Q: What does r²SCAN + one-dimensional multiphonon theory with HSE06 coupling give for an Ir_Ga center in gallium nitride (N↑ − N↓ equivalent to 1 μB at q = +1 and 2 μB at q = 0) (remark: from an extrapolated curve; other routes probably dominate; such values missed their lab check badly, and real capture can be far faster)?
A: The direct non-radiative multiphonon capture cross-section for holes at 300 K, defect initially in charge state 0 is 3.1e-18 cm².

Task: estimate the r²SCAN + one-dimensional multiphonon theory with HSE06 coupling result for interstitial Ru in monoclinic HfO2 (P21/c) (net spin 0 μB at charge 0 and 1 μB at charge -1, in a metastable form at charge 0) (remark: a lower electronic state was found; one charge is never the lowest (negative U); from an extrapolated curve; such values missed their lab check badly, and real capture can be far faster).
Answer: σ_n(T = 300 K) for direct multiphonon capture of an electron at a defect of charge 0 1.3e-15 cm²